Ba2PdCuAl6 [#166], lanthanum substitutional on barium (La_Ba), 1 out of 8; r2SCAN+D3(BJ)-ATM; electronic DOS in a window of about ±0.4 eV centered on the Fermi energy 0.295 states/eV per atom
LaScPd10Ge4 [#12]; DFT (PBEsol); electronic DOS in a window of about ±0.4 eV centered on the Fermi energy 0.452 states/eV per atom; energy relative to the composition-weighted average of ScPd5Ge2 and LaPd5Ge2 in their Immm forms 2.842 meV per atom
Ag7AuAlGeSb [Cm]; hybrid DFT (HSE06); electronic DOS in a window of about ±0.4 eV centered on the Fermi energy 0.262 states/eV per atom; energy relative to the composition-weighted average of Ag7AuAl2Sb and Ag7AuGe2Sb in their Cm forms 1.253 meV per atom
Zr2Sb [#139], neutral missing zirconium atom (V_Zr) (5-fold site), calculated in a cell of 30 atoms; DFT (LDA); electronic DOS in a window of about ±0.4 eV centered on the Fermi energy 0.730 states/eV per atom